Computed values

Formula & System & Functional & Remark & log₁₀ of the net reaction rate per surface site (s⁻¹) at 150 °C, side reactions ignored & log₁₀ of the net reaction rate per surface site (s⁻¹) at 250 °C, side reactions ignored & log₁₀ of the net reaction rate per surface site (s⁻¹) at 350 °C, side reactions ignored \\
\hline
a-Si3N4 with 4.3 NH2/nm² and 4.3 NH/nm² & reaction N-H* + MoCp2H2 → N-MoH2(C5H5)* + CpH (MoCp2H2 = bis(cyclopentadienyl)dihydridomolybdenum) at a full inhibitor layer of acetic acid (bound by AcOH + NH2* → C2H3O2* + NH3; 4.3 per nm²), 1.16 nm² surface unit cell, gas-phase pressure of 10 Pa & transition-state theory on r2SCAN+rVV10 & not checked against measurements; from a constrained structure, not a true saddle; its edge-sharing tetrahedra may be unusually reactive; one patch of a glass that a learned potential made; other bonds change too; the slab has a lower form; with estimated vibrations & -31.5 & -25.8 & -21.9 \\
bare W(110) & reaction AlMe2(OiPr) → AlMe(OiPr)* + Me* (AlMe2(OiPr) = isopropoxodimethylaluminium) at a full inhibitor layer of butanethiol (bound by BuSH → C4H9S* + ½ H2; 6.1 per nm²), less one molecule per cell,, 1.48 nm² cell, gas at 10 Pa & transition-state theory on optB88-vdW//r2SCAN+rVV10 & not checked against measurements; from a constrained structure, not a true saddle; the inhibitors move aside, over an unknown barrier; the product can fall back, so it assumes a further step that takes 1 s; the reference layer relaxed to a lower form; the top may be a constrained point on the way into the layer; with estimated vibrations & -7.6 & -9.2 & -10.3 \\